Calculated properties

Ta3W2Al6 [Cmmm] by r²SCAN => mean nearest-neighbour (NN) distance of tungsten for a coordination number of 13 2.882 angstrom